First-principles data

| formula | case | method | remark | result |
|---|---|---|---|---|
| decomposition of adsorbed CC(O)CC(O)O to adsorbed OC(O)CCO and adsorbed atomic carbon on the Ir(100) surface | - | optB88-vdW//rev-vdW-DF2 | the same calculation in rev-vdW-DF2 missed its lab check | activation barrier from the adsorbed reactant 0.94 eV |
| HfSi(210) surface reaction CH₃CCHC* → CH₂CCHC* + H* (Si-terminated slab, cell edges b < c < a) | - | optB88-vdW//rev-vdW-DF2 | the same calculation in rev-vdW-DF2 missed its lab check | activation barrier from the adsorbed reactant 0.94 eV |
| reaction NiCp(NO)* → Ni(Cp)* + NO* on Ni-terminated δ-Ni2Si(100) (axes b < a < c) precovered with 22.9 Ni per nm² | simulation cell of 1.05 nm² in the surface plane | rev-vdW-DF2 | this method missed its lab check on clean surfaces' barriers; the barrier may be too high, as the path starts above the reactants' lowest state; the program warned about an electronic state; only an estimate, as no saddle converged | activation barrier from the adsorbed reactant 0.46 eV; energy of the transition state relative to the gas-phase reactant -3.33 eV; energy of the transition state less that on the clean surface, both relative to the gas -1.00 eV |
| reaction SiI₃OC(CH₃)(CHC(CH₃)(O))* → acac* + SiI₃* on Ni/Si-terminated NiSi(010) (axes b < a < c) | acac: acetylacetonate | optB88-vdW//rev-vdW-DF2 | the same calculation in rev-vdW-DF2 missed its lab check; a lower, chelated state may have been missed; it probably has a faster way to split; only an estimate, as no saddle converged | activation barrier from the adsorbed reactant 0.10 eV |
| reaction Co(acac)2* → Co(acac)* + acac* on Si-terminated CoSi2(111) precovered with 8.1 H per nm² | 1.49 nm² cell, acac: acetylacetonate | rev-vdW-DF2 | this method missed its lab check on clean surfaces' barriers; the layer has a lower arrangement that the search missed; DFT didn't follow the whole path | activation barrier from the adsorbed reactant 0.71 eV; energy of the transition state relative to the gas-phase reactant -1.34 eV; energy of the transition state less that on the clean surface, both relative to the gas 0.05 eV |
| the reaction Ti(N(CH3)2)2Cl2* → Ti(N(CH3)2)2Cl* + Cl* on Al-terminated γ-TiAl(110) precovered with 5.8 C2H5 per nm² | 1.37 nm² cell | optB88-vdW//rev-vdW-DF2 | the same calculation in rev-vdW-DF2 missed its lab check on clean surfaces' barriers; the surface itself rearranges; the barrier may be too high, as the path starts above the reactants' lowest state; the program warned about an electronic state; the layer rearranges into a higher form than its reference, and a lower one may exist; may include a further rebuilding of the surface | activation barrier from the adsorbed reactant 1.26 eV |
| hydrogen loss from adsorbed CH₃OH (CH₃OH* → CH₂OH* + H*) on the Rh(211) slab carrying 1.7 preadsorbed C5H4Me groups per nm² | simulation cell of 1.78 nm² in the surface plane | RPBE//rev-vdW-DF2 | the layer has a lower arrangement that the search missed | activation barrier from the adsorbed reactant 0.72 eV; reverse activation barrier from the separately adsorbed products 0.83 eV |
| the reaction Al(CH3)2Cl* → Al(CH3)2* + Cl* on Al/Cu-terminated θ-CuAl2(101) | - | RPBE//rev-vdW-DF2 | - | activation barrier from the adsorbed reactant 0.06 eV; energy of the transition state relative to the gas-phase reactant -0.42 eV |
| the reaction MoO2(acac)2* → MoO2(acac)* + acac* on Mo(110) precovered with 4.6 O per nm² | 1.75 nm² cell, acac: acetylacetonate | r2SCAN+rVV10//rev-vdW-DF2 | the same calculation in rev-vdW-DF2 missed its lab check on clean surfaces' barriers; DFT didn't follow the whole path; further bonds break past the saddle | activation barrier from the adsorbed reactant 0.95 eV; energy of the transition state relative to the gas-phase reactant -5.20 eV; energy of the transition state less that on the clean surface, both relative to the gas 1.37 eV |
| reaction Co(Me-amd)2* → Co(CH3NC(CH3)NCH2)(Me-amd)* + H* on Co/Si-terminated CoSi(100) precovered with 14.1 Si per nm² | 1.56 nm² cell, Me-amd: N,N'-dimethylacetamidinate | r2SCAN+rVV10//rev-vdW-DF2 | the same calculation in rev-vdW-DF2 missed its lab check on clean surfaces' barriers; the surface itself rearranges; the slab's lower magnetic state isn't used; may be bound too weakly, as this method favours another spin | activation barrier from the adsorbed reactant 1.44 eV; energy of the transition state relative to the gas-phase reactant -2.39 eV |
| dissociation of adsorbed MoBr₄ into adsorbed MoBr₃ and Br on Cl-covered, Si-terminated tetragonal MoSi₂(112) (8.1 Cl nm⁻²) | simulation cell of 1.24 nm² in the surface plane | r2SCAN+rVV10//rev-vdW-DF2 | the same calculation in rev-vdW-DF2 missed its lab check on clean surfaces' barriers; the surface itself rearranges; the layer has a lower arrangement that the search missed; the saddle has no imaginary mode on a rigid slab; the layer rearranges into a higher form than its reference, and a lower one may exist; may include a further rebuilding of the surface | activation barrier from the adsorbed reactant 1.55 eV |
| the reaction MoBr4* → MoBr3* + Br* on Si-terminated Mo3Si(110) precovered with 3.7 N(CH3)2 per nm² | 1.35 nm² cell | RPBE//rev-vdW-DF2 | the layer rearranges into a higher form than its reference, and a lower one may exist; the search may have missed a lower arrangement of the layer; the reactant is unbound in this method, so this means little | activation barrier from the adsorbed reactant 0.28 eV |
| reaction NiCp(NO)* → Ni(Cp)* + NO* on Al/Ni-terminated NiAl(110) precovered with 6.4 CH3 per nm² | simulation cell of 0.94 nm² in the surface plane | r2SCAN+rVV10//rev-vdW-DF2 | the same calculation in rev-vdW-DF2 missed its lab check on clean surfaces' barriers; the saddle has no imaginary mode on a rigid slab | activation barrier from the adsorbed reactant 0.82 eV; energy of the transition state relative to the gas-phase reactant -1.12 eV; energy of the transition state less that on the clean surface, both relative to the gas 0.76 eV |
| Al(CH3)2(Cp)(ads) → Al(CH₃)₂(ads) + Cp(ads) on RuAl(110) with Al/Ru termination | - | RPBE//rev-vdW-DF2 | an adsorbate's ring lies on the surface, and has nearly left its metal; further bonds break past the saddle | activation barrier from the adsorbed reactant 0.38 eV |
| PCH₃(a) → CH₃(a) + P(a) on the Cu(111) facet | - | optB88-vdW//rev-vdW-DF2 | the same calculation in rev-vdW-DF2 missed its lab check | activation barrier from the adsorbed reactant 1.24 eV |
| Cl atom transfer from adsorbed Al(C₂H₅)₂Cl to the Al-terminated Ni₂Al₃(10-11) surface, leaving Al(C₂H₅)₂* | - | r2SCAN+rVV10//rev-vdW-DF2 | the same calculation in rev-vdW-DF2 missed its lab check | activation barrier from the adsorbed reactant 0.18 eV; energy of the transition state relative to the gas-phase reactant -1.73 eV |
| surface reaction Al(CH₃)₂Cl(ads) → Al(CH₃)₂(ads) + Cl(ads) on Al/Rh-terminated RhAl(110) initially covered with 11.9 F adatoms per nm² | simulation cell of 1.01 nm² in the surface plane | RPBE//rev-vdW-DF2 | the surface itself rearranges; the layer rearranges into a higher form than its reference, and a lower one may exist; an adsorbed state may be short-lived; it may split as it lands; the layer has a lower arrangement that the search missed; may include a further rebuilding of the surface; the top lies below the separated reactants or products | activation barrier from the adsorbed reactant -0.20 eV |
| reaction CHCHCHC* → C₂H₂* + CHC* on Si/Ti-terminated C54-TiSi₂(131) (axes a < b < c) | - | r2SCAN+rVV10//rev-vdW-DF2 | the same calculation in rev-vdW-DF2 missed its lab check | activation barrier from the adsorbed reactant 1.94 eV |
| (CH₃)₃CNH* dissociation into CH₃C(CH₃)NH* and CH₃* on the Hf/N-terminated HfN(100) surface | - | r2SCAN+rVV10//rev-vdW-DF2 | the same calculation in rev-vdW-DF2 missed its lab check | activation barrier from the adsorbed reactant 1.42 eV |
| Ru(acac)3* → Ru(CH₃C(O)CHC(CH₂)O)(acac)2* + H* step on ruthenium (0001) bearing 5.0 adsorbed CH₃ per nm² | 1.59 nm² cell, acac: acetylacetonate | optB88-vdW//rev-vdW-DF2 | the same calculation in rev-vdW-DF2 missed its lab check on clean surfaces' barriers | activation barrier from the adsorbed reactant 0.27 eV; energy of the transition state less that on the clean surface, both relative to the gas 1.55 eV |
| the reaction TaCl5* → TaCl4* + Cl* on Si-terminated TaSi2(10-12) precovered with 11.8 Si per nm² | 1.53 nm² cell | RPBE//rev-vdW-DF2 | a ligand has nearly left the adsorbed molecule; the top lies below the separated reactants or products | activation barrier from the adsorbed reactant -0.03 eV |
| CH₂C(C)CH* → CH₂CC* + CH* step on Al-terminated D0₂₃ ZrAl₃(110) | - | r2SCAN+rVV10//rev-vdW-DF2 | the same calculation in rev-vdW-DF2 missed its lab check | activation barrier from the adsorbed reactant 1.54 eV |
| H elimination from adsorbed Si₃H₈ to adsorbed SiH₃SiH₂SiH₂ on Si-terminated IrSi(011) (lattice axes b < a < c) carrying 5.1 F/nm² | simulation cell of 1.57 nm² in the surface plane | rev-vdW-DF2 | this method missed its lab check on clean surfaces' barriers; an adsorbed state may be short-lived; it may split as it lands | activation barrier from the adsorbed reactant 0.17 eV |
| Cl atom transfer from adsorbed SiCl₃CH₃ to the Si-terminated Mo₅Si₃(110) surface, leaving SiCl₂CH₃* | - | rev-vdW-DF2 | this method missed its lab check | activation barrier from the adsorbed reactant 0.58 eV; energy of the transition state relative to the gas-phase reactant 0.16 eV |